First-principles data

[PBEsol ΔSCF on r2SCAN+rVV10 geometries] amorphous SiO2 with 4.1 Si-CH3 per nm², Cl atom (in ClF, which has no bond to the surface; bonded to F) of reacted ClF3 (split into ClF (with no bond to the surface), CH3F (with CH3 from the slab, with no bond to the surface) and F (on Si)), coverage 0.69 per nm² (remark: not checked against measurements; one small patch, and a learned potential made the glass; other products may be lower; less sure, as electrons probably drifted into a level that the hole pulls down; a charge-transfer final state, so the main line may lie higher): core-level Cl 2p3/2 binding-energy shift (relative to Cl bonded to 3 F in gaseous ClF3) = -6.22 eV
[r2SCAN+rVV10] unmodified (-111) face of monoclinic-phase HfO2, reaction Hf* + GeCl4(g) → [1 Ge in Hf's place]* + HfCl4(g) at a top Hf atom (originally bonded to 6 O), 1.31 nm² surface cell (remark: not checked against measurements): reaction energy of the conversion = 2.46 eV
[HSE06-D3(BJ)//r2SCAN+rVV10] amorphous Si3N4 surface with 4.3 NH2 nm⁻² and 4.3 NH nm⁻², reaction [C4H10O3Si]H* + RuO4 → [C4H10O3Si]ORuO2(OH)* at a full inhibitor layer of butyltrihydroxysilane (bound by Si(nBu)(OH)3 + NH2* → SiC4H11O3* + NH3; 3.4 per nm²), 1.16 nm² supercell (remark: not checked against measurements; its edge-sharing tetrahedra may be unusually reactive; one patch of a glass that a learned potential made; the slab has a lower form): reaction energy (from the separated reactants to the adsorbed products) = -2.00 eV
[DFT (r2SCAN)] disilicon dinitride oxide (Cmc21), In at an interstitial site (In_{i}), at the global minimum of its migration energy profile (remark: not checked against measurements): lowest principal value of the elastic dipole (positive if it expands the crystal) (charge +1, Fermi level at the valence band top) = 7.5 eV, middle principal value of the elastic dipole (positive if it expands the crystal) (charge +1, Fermi level at the valence band top) = 9.4 eV, highest principal value of the elastic dipole (positive if it expands the crystal) (charge +1, Fermi level at the valence band top) = 14.3 eV
[rev-vdW-DF2] surface reaction AlI2_ads → AlI_ads + I_ads on single-crystal Mo(321) (remark: this method puts whole depositions too far uphill; a bond is so stretched that an adsorbate may be little more than its pieces): reaction energy (each species adsorbed separately) = -1.75 eV
[RPBE//rev-vdW-DF2] cyclo-CH2CH2CH2CH2CH2CH2CHCH adsorbed on Pt(111) (remark: the same calculation in rev-vdW-DF2 missed its lab check): adsorption energy (negative if bound) = -0.41 eV, formation energy (against CH4(g) and H2(g)) = 7.66 eV
[DFT-PBEsol] Mo_4 cluster on the bare (0001) surface of θ-TaN with Ta as the outermost layer, most stable 3D or vertical isomer: shortest Mo-Mo distance within the cluster = 2.30 Å, shortest distance to a surface Ta atom = 2.67 Å, net Bader charge on the cluster = -0.64 e, net Hirshfeld spin moment on the cluster = 0.0 μB, adhesion energy against the free cluster frozen in this shape (positive if bound) = 14.83 eV
[rev-vdW-DF2 with HSE06 band edges] α-alumina, F replacing O (F_{O}), using elemental reference phases for the atomic chemical potentials (remark: not checked against measurements): formation energy with Fermi level in mid gap = 0.70 eV, most stable charge with Fermi level in mid gap = 1 e
[PBEsol on HSE06 geometries] diamond cubic Si (Fd-3m), Zn on Si's site next to a vacancy of Si, charge -1, spin 1/2, about Cs symmetry, nucleus: Si with 3 Si at 2.35 to 2.39 Å and 1 Zn at 2.73 Å, 5.51 Å from the atom with the most spin (remark: the isotropic part lacks core polarization): isotropic ²⁹Si hyperfine coupling a = -175 MHz, axial ²⁹Si hyperfine coupling b (A∥ = a + 2b) = -12.6 MHz
[DFT (r2SCAN)] ceria (CeO2) (Fm-3m), Y on Ce's site: Bader charge of the Y atom (defect charge +2) = 2.25 e, Bader charge of the Y atom (defect charge +1) = 2.26 e, Bader charge of the Y atom (defect charge -1) = 2.27 e
[rev-vdW-DF2 on r2SCAN+rVV10 geometries] Si27C18O45H54 supercell representing low-k OSG (SiCOH) with 2 terminal methyls per 3 Si, reaction Si-CH3 + HCl → Si-Cl + CH4 of one molecule with one Si-CH3 bond, one representative site, d(Si–C) = 1.84 Å, attacked Si bound to 3 O + 1 C, leaving C to 3 H + 1 Si, ∠Si–C–X = 107°, 112°, 113° (remark: the same calculation in r2SCAN+rVV10 missed its lab check on reaction energies; the glass is a bond-switching model): reaction energy (from the free gas and the empty glass, with the by-product removed to the gas, negative if favourable) = -0.99 eV
[DFT (LDA)] cubic (zinc blende) Al0.75Sc0.25N with 8.33% cation substitution by Hf and 8.33% anion substitution by C, fully relaxed, single Al32Sc12Hf4C4N44 SQS (remark: not checked against measurements): energy relative to the wurtzite phase = 133.3 meV per formula unit
[ωB97M-V/SMD//B3LYP-D4] the aqueous cleavage of the Ge-H bond of GeH(GeH3)2-H (a cluster model of germanium) by water, 6 further explicit waters, in pure water, direct path with no adduct (remark: this method missed its lab check; the change with temperature is unreliable; ωB97M-V's barriers for Ge and SiGe are far above those from measured etch rates): Gibbs energy barrier at 80 °C (largest rise from the reactants or any minimum reached first) = 202.0 kJ/mol, log10 of the Eyring rate per bond in s⁻¹ (80 °C, in pure water) = -17.0, Gibbs energy barrier at 160 °C (largest rise from the reactants or any minimum reached first) = 215.8 kJ/mol, log10 of the Eyring rate per bond in s⁻¹ (160 °C, in pure water) = -13.1
[hybrid DFT (HSE06)] carbon (Fd-3m), Te on a lattice site (Te_{C}), in the q = +2 charge state (remark: from a small supercell, whose images affect the defect strongly): distance from Te to C (the 4 nearest C) = 1.86 Å, stretching force constant between Te and C (the 4 nearest C) = 35.9 eV/Å²
[DFT-PBEsol] rutile TiO2 with 1 Mg for Ti and 2 F for O in 16 formula units, lowest arrangement found, stress-free, space group Cm, the ideal rutile cell's axes a ≤ b, single domain at 0 K and fixed strain (remark: the same calculation in r2SCAN+rVV10 missed its lab check; a very soft mode makes the permittivity uncertain along one axis; functionals disagree over twofold along one direction; functionals disagree on whether it's polar; the soft mode is very sensitive to the pseudopotentials; the cell is polar, so this may be a frozen ferroelectric's response; undoped rutile TiO2 comes out much too soft): lowest principal static permittivity = 304, middle principal static permittivity = 381, highest principal static permittivity = 600
[r2SCAN+rVV10] Ge(100)-(2×1) with H-Ge-Ge-H surface dimers (one H per dimer atom), reaction Ge-H* + SiH3Cl → Ge-Cl* + SiH4, 1.28 nm² supercell: Ge-Cl distance at the transition state (a bond that the reaction forms) = 3.10 Å, Si-H distance at the transition state (a bond that the reaction forms) = 1.55 Å, Ge-H distance at the transition state (a bond that the reaction breaks) = 1.86 Å, Si-Cl distance at the transition state (a bond that the reaction breaks) = 2.99 Å, lower bound on the transition state's imaginary frequency = 77 cm-1, zero-point correction to the transition-state energy (relative to the separated reactants) = -0.01 eV